DFT results

We ran revPBE on Sn5GeN8 in No. 6 (remark: doubtful: it includes the strain energy of another functional's geometry) and found that its mixing enthalpy with respect to P63/m Sn3N4 and P63/m Ge3N4 is 28.81 meV/atom.

When SnGe2N4 in No. 11 is calculated with RPBE (remark: doubtful: it includes the strain energy of another functional's geometry), the mixing enthalpy with respect to P63/m Sn3N4 and P63/m Ge3N4 is 31.61 meV/atom.